Simulation summary

| Compound | Space group | System | Functional | Remark | Result |
|---|---|---|---|---|---|
| CsAgTeS₃ | P2₁/c | - | DFT (LDA) | doubtful: it includes the strain energy of another functional's geometry | formation energy -0.48 eV/atom |
| Ca3PtAl3Sn2 | - | (10-10) film, about 12 Å thick (on the ordered crystal's own axes), with Mg for the outermost Ca | mBEEF | - | work function 4.34 eV |